Simulation summary

Formula, Case, Theory, Remark, Result
HfI4 + CH3CH2OH → Hf(CH3CH2O)I3 + HI (gas-phase protonolysis), -, ωB97M-V//ωB97X-D3(BJ), this method missed its lab check on activation energies, activation enthalpy ΔH‡ at 298 K for the singlet pathway from isolated reactants -5.4 kJ mol⁻¹
ligand redistribution NbI5(g) + SiH2Cl2(g) → NbHI4(g) + SiHCl2I(g), -, PBE0-D3(BJ)//ωB97X-D3(BJ), not checked against measurements, activation enthalpy ΔH‡ at 298 K for the singlet pathway from isolated reactants 46.3 kJ mol⁻¹
SiH2I2 + (CH3)3CNH2 → SiH2INHC(CH3)3 + HI (gas-phase protonolysis), -, PW6B95-D3(BJ)//ωB97X-D3(BJ), the same calculation in ωB97M-V missed its lab check on activation energies; the saddle lies below the separated products, activation enthalpy ΔH‡ at 298 K for the singlet pathway from isolated reactants 0.2 kJ mol⁻¹
gas-phase reaction of CoH(PF3)3 with CH3CH2I giving the oxidative-addition product CoH(C2H5)I(PF3)3, -, r2SCAN-D4//ωB97X-D3(BJ), the same calculation in ωB97M-V missed its lab check on activation energies; backside and radical paths weren't searched, activation enthalpy ΔH‡ at 298 K for the singlet pathway from isolated reactants 14.0 kJ mol⁻¹
MoOCl4 + PH3 → MoO(PH2)Cl3 + HCl (gas-phase protonolysis), -, r2SCAN-D4//ωB97X-D3(BJ), the same calculation in ωB97M-V missed its lab check on activation energies, activation enthalpy ΔH‡ at 298 K for the singlet pathway from isolated reactants 53.8 kJ mol⁻¹
the gas-phase ligand exchange Co(tmeda)Cl2 + SiH(CH3)3 → CoH(tmeda)Cl + SiCl(CH3)3, tmeda: tetramethylethylenediamine, ωB97M-V//ωB97X-D3(BJ), not checked against measurements, 298 K activation enthalpy along the spin-quartet route from the free reactants 97.3 kJ mol⁻¹
gas-phase reaction of Pt(CH2CHCH2)2 with HBr giving the oxidative-addition product PtH(CH2CHCH2)2Br, -, ωB97M-V//ωB97X-D3(BJ), this method missed its lab check on activation energies, activation enthalpy ΔH‡ at 298 K for the singlet pathway from isolated reactants 56.7 kJ mol⁻¹
the gas-phase protolysis Zr(CH3O)Cl3 + CH3OH → Zr(CH3O)2Cl2 + HCl, -, CCSD(T)//ωB97X-D3(BJ), "the same calculation in ωB97M-V missed its lab check on activation energies; the saddle lies below the separated products; its basis overbinds saddles with such heavy atoms, so the barrier is probably too low", activation enthalpy ΔH‡ at 298 K for the singlet pathway from isolated reactants 2.7 kJ mol⁻¹
gas-phase insertion WH2Cp2 + SiHCl → WH(SiH2Cl)Cp2, -, r2SCAN-D4//ωB97X-D3(BJ), the same calculation in ωB97M-V missed its lab check on activation energies, activation enthalpy ΔH‡ at 298 K for the singlet pathway from isolated reactants -54.3 kJ mol⁻¹
ligand redistribution Sn(C2H5)2(CH3)2(g) + Zn(C2H5)2(g) → Sn(C2H5)3(CH3)(g) + Zn(C2H5)(CH3)(g), -, PW6B95-D3(BJ)//ωB97X-D3(BJ), not checked against measurements, activation enthalpy ΔH‡ at 298 K for the singlet pathway from isolated reactants 119.1 kJ mol⁻¹
gas-phase abstraction Ru(dmbd)(CO)3 + O → Ru(CH3C(CH2)C(CH2)CH2)(CO)3 + OH, "dmbd: 2,3-dimethylbutadiene", r2SCAN-D4//ωB97X-D3(BJ), the same calculation in ωB97M-V missed its lab check on activation energies; the saddle lies below the separated products, "Δ‡H at 298 K (triplet PES, referenced to separated reactants) -135.8 kJ mol⁻¹"
silylation channel of the gas-phase SiH2I2 + Si2Cl6 reaction leading to SiH2ISiCl3 + SiCl3I, -, PBE0-D3(BJ)//ωB97X-D3(BJ), not checked against measurements; a lower saddle may exist, activation enthalpy ΔH‡ at 298 K for the singlet pathway from isolated reactants 274.0 kJ mol⁻¹